DFT results

Q: What does r2SCAN with HSE06 band edges give for vanadium incorporated on the aluminum sublattice in orthorhombic carnegieite AlNaO<sub>4</sub>Si (site 4a at 0.22 0.55 -0.0, in the growth that favours it most)?
A: The formation energy with Fermi level in mid gap is 0.70 eV.